{"compound": "MnSiB", "space_group": "Pnma, #62", "system": "compare: mixture", "method": "BEEF-vdW", "BEEF-vdW formation energy [eV per atom]": -0.291, "Bayesian error estimate for the energy of formation (BEEF-vdW) [eV per atom]": 0.174, "uncertainty in the energy above the competing-phase mixture [meV atom⁻¹]": 108, "proportion of ensemble members predicting it to be more stable than the competing-phase mixture [%]": 35}
{"compound": "TlCl2", "space_group": "P4/nbm, #125", "method": "r2SCAN+rVV10", "total magnetic moment per atom [μ_B/atom]": 0.00}